A-type lanthanum(III) oxide, oxygen-zirconium pair (Oᵢ–Zr_La), most stable configuration of each charge state by HSE (remark: the supercell may bias an open shell's anisotropy; not checked against measurements) -> transition level above the valence band top at a hydrostatic volume change of -1.5% (+2/+1) 0.497 eV, transition level above the valence band top at a hydrostatic volume change of +1.5% (+2/+1) 0.571 eV, transition level above the valence band top at -2% biaxial strain in the (001) plane (+2/+1) 0.451 eV, transition level above the valence band top at +2% biaxial strain in the (001) plane (+2/+1) 0.504 eV, transition level above the valence band top at -1% strain under uniaxial stress along [100] in the most favourable orientation (+2/+1) 0.485 eV, transition level above the valence band top at +1% strain under uniaxial stress along [100] in the most favourable orientation (+2/+1) 0.517 eV
Ru2Al3 (space group I4/mmm), Ni migration by the vacancy mechanism, on Ru's site, paired with a vacancy of Ru by r²SCAN (remark: this method missed its lab check; an upper bound) -> activation energy of diffusion at a fixed vacancy concentration 3.11 eV
Mn substituting for Sc at the Σ11 (113)[1-10] symmetric tilt grain boundary in L12 Al3Sc, one solute atom per 1.11 nm² by RPBE (remark: not checked against measurements) -> Rice-Wang change in the work of separation per solute atom (negative if embrittling) (solute at its most stable site on either fracture surface) 0.02 eV
V_Si + 4H complex near the amorphous SiO₂/amorphous InGaZnO₄ interface, at a depth of 1.8 Å in amorphous SiO₂ from interface 1 by HSE (remark: one site in one model; includes a wider rearrangement of the stack; not checked against measurements) -> binding energy (positive if bound) relative to 4 free H atoms (charge +2 before and after) 16.45 eV, binding energy (positive if bound) relative to 4 free H atoms (charge +1 before and after) 16.86 eV, binding energy (positive if bound) relative to 4 free H atoms (charge 0 before and after) 17.60 eV, binding energy (positive if bound) relative to 4 free H atoms (Fermi level at the VBM of amorphous InGaZnO4) 16.45 eV, binding energy (positive if bound) relative to 4 free H atoms (Fermi level at mid-gap of amorphous InGaZnO4) 17.27 eV
CdTe (space group F-43m) doped with 9.0×10²⁰ cm⁻³ As occupying 6.25% of the Te sublattice, neutral dopant repeated periodically, cell clamped at the dopant-free r2SCAN+rVV10 lattice, SO coupling ignored by TASK on r²SCAN geometries (remark: the same calculation in HSE06 missed its lab check) -> calculated change in the band gap (undoped host with as many holes in jellium) 0.033 eV, rise of the absorption edge (undoped host with as many holes in jellium) 0.393 eV, optical effective mass (undoped host with as many holes in jellium) 0.646 m_e, unscreened plasma energy (undoped host with as many holes in jellium) 1.39 eV
O₃ on wurtzite ZnO(0001) fluorinated with 5.6 nm⁻² bridging F, molecular adsorption, coverage 0.92 nm⁻² by r²SCAN+rVV10 (remark: not checked against measurements; the gap nearly closes, so it's sensitive to the cell and method; the slab has an unscreened polarization field; a bond of the surface opens) -> adsorption energy (negative if bound) -1.14 eV
ordered Hf₀.₅Zr₀.₅O₂ (space group Pc, no. 7), aluminum-aluminum pair (Al_Zr–Al_Hf), polar orthorhombic phase, Hf and Zr in alternate (001) planes, charge -1, spin 1/2, about C1 symmetry, nucleus: Al with 6 O at 1.90 to 2.16 Å, part of the defect, 4.28 Å from the atom with the most spin by PBEsol on HSE06 geometries (remark: this charge is never the stable one) -> quadrupole coupling eQVzz/h of ²⁷Al 3.27 MHz, net spin on the atom (in its Voronoi cell) 0.000 electrons
amorphous In-Zn oxide (In:Zn = 2:1), O atom (bonded to 3 In and 1 Zn; 2.87 Å from the defect) at interstitial H (charge -1; as H on metal; nearest metals Zn at 1.7 Å, In at 2.1 Å, In at 2.2 Å, In at 3.0 Å and In at 3.0 Å) by HSE06 on r²SCAN geometries (remark: such values missed their lab check; a learned potential made the glass; usually not the lowest form at this charge) -> quadrupole coupling C_Q of ¹⁷O -1.96 MHz
α-cristobalite SiO₂(101) surface with 4.9 single silanol groups per nm², those unreacted O-H bonds that were held in place (5 per cell) around the step O-SiMe3* + MgCp2 → O-Mg(C5H5)* + Si(C5H5)Me3 (earlier: SiMe3(NMe2) binds at O-H and loses NMe2 as HNMe2), 1.6 nm² supercell by finite-field PBEsol (remark: not checked against measurements; each bond is taken as a local mode) -> summed infrared intensity of their stretches (before the step, field normal to the surface) 32 km/mol
first transition state in the aqueous cleavage of the Si-N bond of Si(NHSiH3)(NH2)2-NH2 (a cluster model of silicon nitride) by F⁻ with NH4⁺, 3 further explicit waters, etchant at 1 mol/L, its parts already together, associative path; at this point: Si-F forms by B3LYP-D4/C-PCM -> Si-N distance (bond to the leaving group) 1.864 Å, magnitude of the imaginary frequency 116 cm-1, Si-F distance (forming bond) 2.322 Å, angle between the forming bond and the bond to the leaving group 75 degrees
indium zinc oxide (amorphous, 1 In per 2 Zn), Zn atom (bonded to 5 O; 3.53 Å from the defect) at an O vacancy (charge 0; the missing O was bonded to 3 In and 2 Zn; nearest metals Zn at 1.6 Å, In at 1.9 Å, In at 2.4 Å, Zn at 2.4 Å and In at 2.7 Å) by HSE06 on r²SCAN geometries (remark: such values missed their lab check; a learned potential made the glass; includes a lasting rearrangement of the glass) -> quadrupole coupling C_Q of ⁶⁷Zn -7.9 MHz
(0001)-oriented wurtzite Al₀.₆₇Sc₀.₃₃N between short-circuited titanium-terminated TiN(111) electrodes, 8 cation planes thick, ordered alloy with zigzag chains of the rarer cation, rock-salt TiN strained to fit the film, single domain, with 1/3 O added for each outermost cation at its top interface, polarized toward the top interface by r²SCAN+rVV10 (remark: not checked against measurements; the electrode is strained by up to 5.6%) -> shift of the top interface's electron barrier from the stoichiometric interface's -0.20 eV
zinc-blende gallium(III) arsenide, lithium-carbon pair (Liᵢ–C_As), most stable configuration of each charge state by HSE -> change in formation energy at a hydrostatic volume change of -1.5% (charge 0) -139 meV, change in formation energy at a hydrostatic volume change of +1.5% (charge 0) 133 meV, change in formation energy at -2% biaxial strain in the (001) plane in the most favourable orientation (charge 0) -212 meV, change in formation energy at +2% biaxial strain in the (001) plane in the most favourable orientation (charge 0) 206 meV, change in formation energy at -1% strain under uniaxial stress along [110] in the most favourable orientation (charge 0) -55 meV, change in formation energy at +1% strain under uniaxial stress along [110] in the most favourable orientation (charge 0) 48 meV
bare Co(0001), band of the C-H stretch of CH bonded to two C and two Co (one mode per cell) at the reacting site after the step aniline → NHPh* + H* (aniline dissociates at a bond to H), 0.8 nm² cell by rev-vdW-DF2 (remark: not checked against measurements; the product may have lower forms) -> infrared intensity (per cell, field normal to the surface) 0.1 km/mol
reactant complex (RC) of the protolysis AlF₂I(g) + HI(g) → AlFI₂(g) + HF(g), total electron spin 0 by PBE0-D3(BJ)//ωB97X-D3(BJ) (remark: not checked against measurements) -> enthalpy at 298 K relative to the separated reactants -40.2 kJ/mol
Nb cluster with 6 atoms on Ta(110), lowest-lying isomer found, unreacted with the support by RPBE (remark: the same calculation in r2SCAN+rVV10 missed its lab check) -> binding energy per atom against isolated adatoms (positive if bound) 0.63 eV, energy to detach one atom as an isolated adatom 0.80 eV, energy per atom relative to the bulk metal 0.31 eV, binding energy per atom against free atoms (positive if bound) 6.08 eV, energy to split into adsorbed clusters of 4 and 2 atoms 0.82 eV, energy to split into adsorbed clusters of 3 and 3 atoms 0.94 eV